DFT results

Ti2Pt2InBi (No. 122), for T = 600 K by r²SCAN -> median mean free path of heat carriers 60 nm, median heat-carrier speed 2.0 km s⁻¹, median phonon lifetime (heat-carrying modes) 20 ps
La3MoO6 (No. 148), for T = 600 K by r2SCAN+U -> median mean free path of heat carriers 44 nm, median heat-carrier speed 2.5 km s⁻¹, median phonon lifetime (heat-carrying modes) 13 ps
BaFe2(P2O7)2 (No. 2), for T = 600 K by r2SCAN+U -> median mean free path of heat carriers 6.1 nm, median heat-carrier speed 2.7 km s⁻¹, median phonon lifetime (heat-carrying modes) 2.6 ps
3R-MoTe2 (R3m), at 600 K by r2SCAN+rVV10 -> median mean free path of heat carriers 45 nm, median heat-carrier speed 2.3 km s⁻¹, median phonon lifetime (heat-carrying modes) 17 ps
BaMgPF (No. 129), for T = 300 K by r²SCAN -> median mean free path of heat carriers 20 nm, median heat-carrier speed 2.3 km s⁻¹, median phonon lifetime (heat-carrying modes) 11 ps
La2CuP2O (No. 12), for T = 600 K by r²SCAN -> median mean free path of heat carriers 18 nm, median heat-carrier speed 2.6 km s⁻¹, median phonon lifetime (heat-carrying modes) 6.3 ps
MnAlIrO6 (P-31c), at 300 K by r2SCAN+U -> median mean free path of heat carriers 35 nm, median heat-carrier speed 3.6 km s⁻¹, median phonon lifetime (heat-carrying modes) 10 ps
BaBAsS4 (No. 62), for T = 600 K by r2SCAN+rVV10 -> median mean free path of heat carriers 8.0 nm, median heat-carrier speed 2.0 km s⁻¹, median phonon lifetime (heat-carrying modes) 3.7 ps
hexagonal Mn3Sn (No. 194), for T = 600 K by r²SCAN -> median mean free path of heat carriers 5.3 nm, median heat-carrier speed 2.3 km s⁻¹, median phonon lifetime (heat-carrying modes) 2.5 ps
GdNbO4 (C2/c), at 300 K by r²SCAN -> median mean free path of heat carriers 19 nm, median heat-carrier speed 2.9 km s⁻¹, median phonon lifetime (heat-carrying modes) 5.7 ps
Ni3B7O13I (No. 219), for T = 300 K by r2SCAN+U -> median mean free path of heat carriers 3.0 nm, median heat-carrier speed 2.5 km s⁻¹, median phonon lifetime (heat-carrying modes) 1.1 ps
rhodium(III) oxide (No. 60), for T = 300 K by r²SCAN -> median mean free path of heat carriers 130 nm, median heat-carrier speed 3.8 km s⁻¹, median phonon lifetime (heat-carrying modes) 28 ps
D022 VPd3 (No. 139), for T = 600 K by r²SCAN -> median mean free path of heat carriers 5.7 nm, median heat-carrier speed 2.3 km s⁻¹, median phonon lifetime (heat-carrying modes) 2.4 ps
Sc3InS6 (No. 146), for T = 600 K by r²SCAN -> median mean free path of heat carriers 20 nm, median heat-carrier speed 2.9 km s⁻¹, median phonon lifetime (heat-carrying modes) 5.5 ps
Mg2NiCr3S8 (No. 166), for T = 600 K by r²SCAN -> median mean free path of heat carriers 22 nm, median heat-carrier speed 3.4 km s⁻¹, median phonon lifetime (heat-carrying modes) 5.4 ps
LaCrO3 (R-3c), at 300 K by r2SCAN+U -> median mean free path of heat carriers 3.7 nm, median heat-carrier speed 2.8 km s⁻¹, median phonon lifetime (heat-carrying modes) 1.6 ps
CsVS2 (C2/c), at 300 K by r2SCAN+rVV10 -> median mean free path of heat carriers 9.4 nm, median heat-carrier speed 2.1 km s⁻¹, median phonon lifetime (heat-carrying modes) 3.6 ps
La4Co3MnO12 (No. 2), for T = 300 K by r2SCAN+U -> median mean free path of heat carriers 23 nm, median heat-carrier speed 2.8 km s⁻¹, median phonon lifetime (heat-carrying modes) 8.1 ps
Sr3Al2P4 (No. 15), for T = 600 K by r²SCAN -> median mean free path of heat carriers 28 nm, median heat-carrier speed 3.0 km s⁻¹, median phonon lifetime (heat-carrying modes) 7.8 ps
ordered InSb0.5P0.5 (No. 122), for T = 300 K by r2SCAN+rVV10 -> median mean free path of heat carriers 390 nm, median heat-carrier speed 2.1 km s⁻¹, median phonon lifetime (heat-carrying modes) 210 ps
C6H6NO8PrS (No. 2), for T = 300 K by r2SCAN+rVV10 -> median mean free path of heat carriers 22 nm, median heat-carrier speed 3.0 km s⁻¹, median phonon lifetime (heat-carrying modes) 6.8 ps
CuWO3F2 (No. 11), for T = 600 K by r²SCAN -> median mean free path of heat carriers 2.6 nm, median heat-carrier speed 2.4 km s⁻¹, median phonon lifetime (heat-carrying modes) 1.1 ps
Nb4N5 (No. 87), for T = 600 K by r²SCAN -> median mean free path of heat carriers 24 nm, median heat-carrier speed 3.9 km s⁻¹, median phonon lifetime (heat-carrying modes) 5.9 ps
K6MgO4 (No. 186), for T = 300 K by r²SCAN -> median mean free path of heat carriers 23 nm, median heat-carrier speed 2.6 km s⁻¹, median phonon lifetime (heat-carrying modes) 7.9 ps